Calculated properties

HSE06+D3(BJ) gives SiC (Cmmm) ((001) plane strained biaxially by +0.8%) a strain energy per atom of 1.647 meV/atom and an average in-plane stress (σ_xx + σ_yy)/2 (tensile > 0) of 2.361 GPa.
r2SCAN predicts that Zn2SiO4 phase III ((010) plane strained biaxially by +1%) has a strain energy per atom of 0.992 meV/atom and an average in-plane stress (σ_xx + σ_yy)/2 (tensile > 0) of 1.281 GPa.
r2SCAN gives HfAuGa (F-43m) ((001) plane strained biaxially by +1%) a strain energy per atom of 2.032 meV/atom and an average in-plane stress (σ_xx + σ_yy)/2 (tensile > 0) of 1.666 GPa.
r2SCAN gives AlAsO4 (P3121) ((0001) plane strained biaxially by -0.75%) a strain energy per atom of 0.331 meV/atom and an average in-plane stress (σ_xx + σ_yy)/2 (tensile > 0) of -0.521 GPa.